Q: What does revPBE+D3 give for tetragonal cesium superoxide [I4/mmm, no. 139]?
A: The unit-cell edge length a is 4.497 Å and the length of lattice vector c is 7.431 Å.
Measurements on it find a = 6.293 Å (tetragonal).